DFT results

According to HSE06, a Zr substitutional on Al complexed with a F substitutional on O in corundum (Al2O3) (charge -1, spin 1/2, about C1 symmetry, nucleus: Al with 5 O at 1.81 to 2.06 Å, 2.67 Å from the atom with the most spin) has an aluminum-27 nuclear quadrupole coupling eQV_zz/h of -9.81 MHz, an EFG asymmetry parameter η of 0.46, a ∫(ρ↑ − ρ↓) dV over the atom's Voronoi cell of 0.073 electrons, a Ns↑ − Ns↓ in the atom's PAW sphere of 0.012 electrons, a p contribution to the site's PAW-sphere spin magnetisation of 0.019 electrons and a d contribution to the site's PAW-sphere spin magnetisation of 0.008 electrons. At the PBEsol on HSE06 geometries level, a N vacancy complexed with a Ca substitutional on Al in wurtzite AlN (charge +1, spin 1/2, about Cs symmetry, nucleus: Al with 3 N at 1.82 to 1.85 Å, with the most spin, mean of 2 alike) shows an aluminum-27 nuclear quadrupole coupling eQV_zz/h of 20.7 MHz and a ∫(ρ↑ − ρ↓) dV over the atom's Voronoi cell of 0.232 electrons.